Cu6AuAl in P-6m2 was studied in r2SCAN meta-GGA, where its nearest neighbours (Cu–Cu) equals 2.51 Å, its nearest neighbours (Cu–Al) equals 2.61 Å and its nearest neighbours (Cu–Au) equals 2.62 Å.
ordered RbI0.8Br0.2 in Immm was studied in r²SCAN+rVV10, where its nearest neighbours (Rb–Br) equals 3.47 Å and its nearest neighbours (Rb–I) equals 3.61 Å.
TlCuNpTe3 in Cmcm was studied in r²SCAN+rVV10, where its nearest neighbours (Cu–Te) equals 2.61 Å, its nearest neighbours (Np–Te) equals 3.02 Å and its nearest neighbours (Tl–Te) equals 3.45 Å.
TbB2 in P6/mmm was studied in r2SCAN meta-GGA, where its nearest neighbours (B–B) equals 1.91 Å and its nearest neighbours (Tb–B) equals 2.73 Å.
Within r²SCAN+rVV10, CsRbHfBr6 in P-31c is found to have a nearest neighbours (Hf–Br) of 2.61 Å, a nearest neighbours (Rb–Br) of 3.44 Å and a nearest neighbours (Cs–Br) of 3.54 Å.
Within r²SCAN+rVV10, Cu(O2)F2 in C2/m is found to have a nearest neighbours (O–O) of 1.20 Å and a nearest neighbours (Cu–F) of 1.91 Å.
Within r2SCAN meta-GGA, Sc5MgIn2 in Amm2 is found to have a nearest neighbours (Sc–In) of 3.10 Å, a nearest neighbours (Sc–Mg) of 3.13 Å and a nearest neighbours (Sc–Sc) of 3.13 Å.
AcGaNpO6 in P312 was studied in r²SCAN+U, where its nearest neighbours (Ga–O) equals 2.01 Å, its nearest neighbours (Np–O) equals 2.07 Å and its nearest neighbours (Ac–O) equals 2.53 Å.
Ca5MnS6 in C2/m was studied in r2SCAN meta-GGA, where its nearest neighbours (Mn–S) equals 2.71 Å and its nearest neighbours (Ca–S) equals 2.80 Å.
CoInUS3 in Cmcm was studied in r2SCAN meta-GGA, where its nearest neighbours (Co–S) equals 2.27 Å, its nearest neighbours (U–S) equals 2.71 Å and its nearest neighbours (In–S) equals 3.21 Å.
ScMgZr6 in Amm2 was studied in r2SCAN meta-GGA, where its nearest neighbours (Zr–Zr) equals 3.14 Å and its nearest neighbours (Sc–Mg) equals 3.16 Å.
C18H10CrO5 in P-1 was studied in r²SCAN+rVV10, where its nearest neighbours (H–C) equals 1.08 Å, its nearest neighbours (C–O) equals 1.16 Å, its nearest neighbours (C–C) equals 1.36 Å and its nearest neighbours (Cr–C) equals 1.82 Å.